First-principles data

With DFT-PBE, we obtain for SnSi3O8 (C2, monoclinic) a density of 2.820 g/cc, a mean nearest-neighbour distance of 1.666 Å, an a-axis lattice constant of 7.312 Å, a length of lattice vector b of 7.274 Å, a lattice constant c of 7.329 Å and a β (conventional cell) of 90.38 deg.
In the lab, Al2O3 (alumina) shows a density of 3.9 g/cm³. With DFT-PBE, we obtain for bixbyite-type aluminium oxide a density of 3.744 g/cc, a mean nearest-neighbour distance of 1.876 Å, an a-axis lattice constant of 8.978 Å and an average of the 6 shortest interatomic distances from the Al site of 1.935 Å.
When HgTe (coloradoite, F-43m) is measured, the density is 8.09 g/cm³ (given as specific gravity of mineral). With DFT-PBEsol, we obtain for wurtzite mercuric telluride a density of 7.866 g/cc, a mean nearest-neighbour distance of 2.821 Å, an a-axis lattice constant of 4.603 Å, a lattice constant c of 7.553 Å and an average of the 4 shortest interatomic distances from the Hg site of 2.823 Å.
Calculations on InGaAlP3 (P3m1, trigonal) with DFT-PBEsol yield a density of 3.844 g/cc, a mean nearest-neighbour distance of 2.386 Å, an a-axis lattice constant of 3.952 Å, a lattice constant c of 9.723 Å and an average of the 4 shortest interatomic distances from the P site of 2.425 Å.
Calculations on Lu2Pd2Cd (P4/mbm, tetragonal) with DFT-r2SCAN yield a density of 10.72 g/cc, a mean nearest-neighbour distance of 2.842 Å, an a-axis lattice constant of 7.616 Å, a lattice constant c of 3.605 Å and an average of the 14 shortest interatomic distances from the Cd site of 3.284 Å.
With DFT-PBE, we obtain for KMnO2 (I-42d) a density of 3.469 g/cc, a mean nearest-neighbour distance of 2.108 Å, an a-axis lattice constant of 5.957 Å, a lattice constant c of 6.800 Å and an average of the 4 shortest interatomic distances from the Mn site of 1.875 Å.
With PBE+D3(BJ), we obtain for SnWS2Se2 (P3m1, trigonal) a density of 6.985 g/cc, a mean nearest-neighbour distance of 2.551 Å, an a-axis lattice constant of 3.422 Å, a lattice constant c of 12.30 Å and an average of the 6 shortest interatomic distances from the W site of 2.518 Å.
With DFT-r2SCAN, we obtain for GaScIn2N4 (Cm) a density of 7.161 g/cc, a mean nearest-neighbour distance of 2.209 Å, an a-axis lattice constant of 10.57 Å, a length of lattice vector b of 3.211 Å, a lattice constant c of 5.551 Å and a β (conventional cell) of 99.85 deg.